the study of adsorption in HSE06 (starting from r²SCAN+rVV10's structures) gives the Sr2SnS4 (100) surface (No. 40) (slab: large) an adsorption energy E_ads of H at the HSE06 level of 0.91 eV.

the study of adsorption in HSE06 (starting from r²SCAN's structures) predicts that the Mg2WO5 (010) surface (No. 63) has an adsorption energy E_ads of H at the HSE06 level of -0.12 eV.

the study of adsorption in HSE06 (starting from r²SCAN's structures) predicts that the TiTa3Nb6 (31-1) surface (No. 11) has an adsorption energy E_ads of H at the HSE06 level of -1.18 eV, a HSE06 adsorption energy of CH3 of -0.32 eV and a difference in adsorption energy (H minus CH3) at the HSE06 level of -0.87 eV.

the study of adsorption in HSE06 (starting from r²SCAN's structures) gives the Sc4ZrNi2Bi (001) surface (No. 140) an adsorption energy E_ads of H at the HSE06 level of -1.004 eV, a HSE06 adsorption energy of CO of -3.72 eV and a difference in adsorption energy (H minus CO) at the HSE06 level of 2.72 eV.

the study of adsorption in HSE06 (starting from r²SCAN's structures) predicts that the MgTi3Ni4 (0001) surface (No. 166) has an adsorption energy E_ads of H at the HSE06 level of -0.52 eV.